Calculated properties

Within scalar-relativistic PBE0, an isolated pair of neutral P atoms (lowest electronic state found, relative to the separate atoms) (remark: not checked against measurements) is found to have a potential energy of interaction with the atoms 0.9 Å apart of 91.64 eV, a potential energy of interaction with the atoms 1 Å apart of 61.47 eV, a potential energy of interaction with the atoms 1.1 Å apart of 39.67 eV, a potential energy of interaction with the atoms 1.2 Å apart of 23.74 eV, a potential energy of interaction with the atoms 1.3 Å apart of 12.58 eV and a potential energy of interaction with the atoms 1.4 Å apart of 5.144 eV.
A Ga atom (neighbours O at 1.79, 1.83, 1.87 and 1.91 Å; nearest metal Ga at 3.05 Å) in amorphous In-Ga-Zn oxide (In:Ga:Zn = 1:1:4) (defect-free, quenched sample 2) was studied in r²SCAN (remark: not checked against measurements; a learned potential made the glass), where its initial-state Ga 1s core-level binding energy shift relative to the Ga average in the defect-free film equals 0.20 eV.
dissociation of adsorbed SiH3F into adsorbed SiH2F and an adsorbed H atom on Si-terminated IrSi(011) (axes b < a < c) was studied in r2SCAN+rVV10//rev-vdW-DF2 (remark: the same calculation in rev-vdW-DF2 missed its lab check; it probably has a faster way to split; DFT didn't follow the whole path; the saddle is mainly another motion than the bond's breaking), where its E_a from the adsorbed reactant equals 0.01 eV and its transition-state level on the energy profile, with the gas-phase reactant as zero equals -0.36 eV.
Within r²SCAN, Fe substituting for Ir at an intrinsic stacking fault (ISF) on (111) in Ir [Fm-3m, #225] is found to have a local magnetic moment on Fe in the site adjacent to the fault plane of 3.20 Bohr magnetons and a m_Fe away from the fault (bulk-like site) of 3.16 Bohr magnetons.